With BLYP, we obtain for a (001) surface slab of lanthanum monoselenide (roughly 9 angstroms thick) a workfunction of 2.08 eV.
With PBEsol, we obtain for hcp Cu (P63/mmc) a density of states N(E) averaged over approximately EF ± 0.4 eV of 0.303 states/eV per atom.
Calculations on the (001) face of zirconium orthogermanate (I4₁/a) (5.3 Å thick) with PBE0@PBE yield a calculated VBM–CBM gap of 6.07 eV.
With HSE06, we obtain for the As_{S} defect (site 1 of 2) in Hf₃S₄Se₂ (P3̄m1) (25% As-doped) a calculated E_gap (HOMO-LUMO) of 0.000 eV.
With PBEsol, we obtain for the (100) face of cobalt monoboride (Pnma) (5.1 Å thick) a surface energy σ of 3.48 J m-2.
With PBE, we obtain for the (101̄1) face of NbCo₆Ge₆ (P6/mmm) (3.7 Å thick) a workfunction of 4.52 eV.
Calculations on the (11-20) surface of RuPt (P-6m2) (5.5 Å film) with PET-OMat-S (machine-learned potential) yield a surface energy σ of 2.29 J m-2.
Calculations on the Ti_{Mn} defect (site 1 of 2) in Mn₄Al₁₁ (P1̄) (substitution level 1/8) with PBE yield a calculated E_gap (HOMO-LUMO) of 0.000 eV.